Simulation summary

Co2Y2Te [P-6m2]; HSE06 (remark: doubtful); elastic constant C44 42.46 GPa; Poisson's ratio (Hill average) 0.342; longitudinal speed of sound in a polycrystal 4.296 km/s; transverse speed of sound in a polycrystal 2.105 km/s; elastic Debye temperature 248.5 K
Pt3NiW [Cm]; PET-OMat-S (machine-learned potential); bulk modulus 255 GPa
Al5AsSb4 [Cm]; PET-MAD-S 1.6+D3(BJ) (machine-learned potential); volume 27.7 Å³/atom
CuPdYLa [Amm2]; PBEsol (remark: without LO-TO splitting); highest zone-center phonon frequency 151 cm-1
Na2LiInCl6 [R3]; r2SCAN; mean electron effective mass 0.89 m_e
copper(I) dicyanamide (CuC2N3) [Cmcm]; r²SCAN+D3(BJ) (remark: doubtful); hole mass (harmonic mean over directions) 1.006 m_e
Co2FeGa [P4/mmm]; LDA; density of states within about 0.2 eV of the Fermi level 0.546 states/eV per atom; mean Fermi velocity 3.360 10⁵ m/s; spin polarisation near the Fermi level 0.34 %; largest spin moment on one atom 2.598 μB
SrCdAsI [R-3m], -2% biaxial strain in the (0001) plane; r²SCAN+D3(BJ); volume 31.4 Å³/atom
zinc aluminate spinel; r2SCAN; lattice constant a 8.079 Å; density 4.619 g/cm³; mean distance to the nearest neighbour 1.917 Å; shortest distance from Al to its first shell of neighbours 1.912 Å; longest distance from Al to its first shell of neighbours 1.912 Å; vs observed: a = 8.086 Å (spinel, X-ray diffraction), density = 4.55 g/cm³ (gahnite)
CaNi2As2 [I4/mmm]; LDA; density of states within about 0.2 eV of the Fermi level 0.511 states/eV per atom
CoMo2B2 [Immm]; LDA; calculated band gap 0.00 eV
Al2Mn5 [R-3m]; PBEsol (remark: doubtful); density of states within about 0.2 eV of the Fermi level 0.942 states/eV per atom; spin polarisation near the Fermi level 40.07 %; shear modulus (Hill average) 95.40 GPa; Young's modulus (Hill average) 246.5 GPa; elastic constant C11 328.3 GPa; elastic constant C12 102.9 GPa